Computed values

At the r²SCAN+rVV10 level, a CuInP2S6-type monolayer of CuGaP2S6 in its polar form (the polar form is taken with its dipole pointing up, in an applied vertical field D/ε0, positive upward, atoms held fixed) (remark: not checked against measurements) shows a clamped-ion out-of-plane polarizability per unit area over ε_0 (derivative of the potential step with respect to the field) of 5.03 angstrom.